Calculations on RhSF [P21/c] with DFT-r2SCAN yield a shear modulus of elasticity of 41.5 GPa, an elastic modulus of 112 GPa, a Poisson ratio (ν) of 0.35, a crystal density of 5.90 g/cc, a bulk modulus −V(∂P/∂V) of 117 GPa and a universal anisotropy of 1.1.